Calculated properties

[DFT (r2SCAN)] MoZrN2 (R-3), neutral Mo vacancy (site 2 of 2), 48-site supercell, all Δμ = 0 relative to the elemental phases (remark: doubtful: a reported test of magnetic order or of stability may not show what is said of it): defect formation energy = 0.99 eV
[DFT (PBEsol)] MgLa2Si2 (P4/mbm), neutral Mg vacancy, 30-atom cell, from the pure elements: defect formation energy = 1.86 eV